Task: estimate the r²SCAN result for CsPoF6 (R-3m).
Answer: energy above the hull (EAH) 0.0 meV per atom, cohesive energy of the solid 3.37 eV atom⁻¹, theoretical density 4.68 g/cm³ and formation enthalpy with spin-orbit coupling -2.250 eV atom⁻¹

Task: estimate the HSE06 + SOC result for ScTaCo2Sb2 (Pmn21).
Answer: thermopower S (undoped, T = 600 K) 47 uV/K

Task: estimate the r2SCAN + SOC result for Cr2NiIr (P4/mmm).
Answer: orbital contribution to the Cr magnetic moment with spins oriented along the c axis -0.005 μB and orbital contribution to the Cr magnetic moment with spins oriented along the a axis 0.010 μB

Task: estimate the r²SCAN result for low-cristobalite AlPO4 (C2221).
Answer: single-axis rms displacement u_rms (Al, 0 K) 0.048 Å, single-axis rms displacement u_rms (P, 0 K) 0.044 Å and single-axis rms displacement u_rms (O, 0 K) 0.066 Å

Q: What does HSE06 give for Li_i in trigonal Te (P3121)?
A: The donor level (+/0) above Ev is 0.60 eV.

Task: estimate the r2SCAN + SOC result for HfFeNiAl (F-43m).
Answer: magnetic anisotropy constant K -0.94 MJ/m³ and MCA energy -0.33 meV per magnetic atom

Task: estimate the r2SCAN with HSE06 band edges result for F_O in Ba2TmNbO6 (Fm-3m) (growth conditions most conducive to defect formation) (remark: further charges may be stable).
Answer: ΔHf (EF = E_VBM + Eg/2) -0.98 eV

Task: estimate the r2SCAN+rVV10 result for NaAuPo (Pnma).
Answer: Au quadrupolar coupling constant CQ (absolute value) 465 MHz and highest Au NQR frequency 240 MHz

Q: What does r2SCAN+rVV10 give for AlInAs2(001) [zincblende (100)] covered by zinc tin phosphide (100), lattice match 3 (remark: not checked against measurements)?
A: The valence band offset of the film with respect to the substrate is 0.00 eV and the conduction band offset of the film with respect to the substrate is 0.16 eV.

Task: estimate the r²SCAN result for tetragonal antiperovskite Cr3AsN.
Answer: colour parameter a* 0.00, CIE 1976 b* coordinate 1 and C* (CIELAB color) 1

Q: What does HSE06 give for Y vacancy in BaYAuS3 (Cmcm) (remark: By its imaginary polar vibration the perfect crystal would distort at 0 K, and these numbers are for the undistorted form)?
A: The double acceptor level (-/2-) above Ev is 0.52 eV and the double acceptor level (-/2-) below Ec is 1.96 eV.

Task: estimate the r²SCAN result for Sr2CaPt4Ge3 (P-4m2).
Answer: visible light transmittance of a 10 nm film 45 %